Simulation summary

PET-MAD-S 1.6 (machine-learned potential) predicts that cubic In2Lu6O (Fm-3m) (+2% biaxial strain in the (001) plane) has a volume of 23 Å³/atom.